Computed values

Compound, Space group, Theory, Result
MoTe2O7, Pmn21, r²SCAN+D4, lowest optical phonon frequency at Γ 32 cm⁻¹; highest optical phonon frequency for q → 0 including the nonanalytic term 946 cm⁻¹; smallest principal static dielectric constant 15.81
Ti(SCN)2Cl2, P-1, r²SCAN+rVV10, lowest optical phonon frequency at Γ 54 cm⁻¹; highest optical phonon frequency for q → 0 including the nonanalytic term 2148 cm⁻¹; combined spectral width of the hyperbolic regions 346 cm⁻¹; ω_min of the polar optical modes 86 cm⁻¹
NaBF4, P6222, r²SCAN+rVV10, lowest optical phonon frequency at Γ 16 cm⁻¹; highest optical phonon frequency for q → 0 including the nonanalytic term 1178 cm⁻¹
cesium bismuth copper sulfide (CsBi2CuS4), Cmc21, r²SCAN+rVV10, lowest optical phonon frequency at Γ 23 cm⁻¹; highest optical phonon frequency for q → 0 including the nonanalytic term 308 cm⁻¹; ω_min of the polar optical modes 26 cm⁻¹